SevenNet-0+D3(BJ) (machine-learned potential) predicts that SnZnO₂ (P4mm) (remark: doubtful: it relaxed to a cell whose proportions differ from the given one's by over 8%) has a formation energy of -1.2 eV per atom.
r2SCAN predicts that In3Sn (C2/m) has a formation energy of 0.1 eV per atom.